## CaAl2P2 [P63/mmc]
DFT (PBEsol) results
density ρ: 2.47 g/cm^3

## In2Ag2Ba [I4/mmm]
DFT (PBE) results
density ρ: 6.85 g/cm^3
ΔE vs. competing phases: 13 meV atom⁻¹
cohesive energy (E_coh): 2.61 eV per atom
Fermi-level density of states: 0.51 per eV per atom

## Ni3O2(BO3) [P2/m]
r²SCAN+U results
density ρ: 5.40 g/cm^3
ΔE vs. competing phases: -29 meV atom⁻¹
Fermi-level density of states: 0.26 per eV per atom

## RbInSn2Te6 [P1]
r²SCAN+rVV10 results
density ρ: 5.15 g/cm^3
ΔE vs. competing phases: 28 meV atom⁻¹
cohesive energy (E_coh): 2.99 eV per atom

## Pt2SrSb2 [P4/nmm]
r²SCAN+rVV10 results
density ρ: 10.38 g/cm^3
ΔE vs. competing phases: -11 meV atom⁻¹
cohesive energy (E_coh): 4.79 eV per atom
Fermi-level density of states: 0.50 per eV per atom

## VMoB2 [Amm2]
r2SCAN meta-GGA results
density ρ: 7.25 g/cm^3
ΔE vs. competing phases: -16 meV atom⁻¹
cohesive energy (E_coh): 6.41 eV per atom
Fermi-level density of states: 0.44 per eV per atom

## ordered MgBr1.5Cl0.5 [R-3m], NM calculation
r²SCAN+rVV10 results
density ρ: 2.17 g/cm^3
cohesive energy (E_coh): 3.03 eV per atom

## RhGdC6 [P6/mmm]
r2SCAN meta-GGA results
density ρ: 5.91 g/cm^3
ΔE vs. competing phases: 27 meV atom⁻¹
cohesive energy (E_coh): 7.07 eV per atom
Fermi-level density of states: 0.19 per eV per atom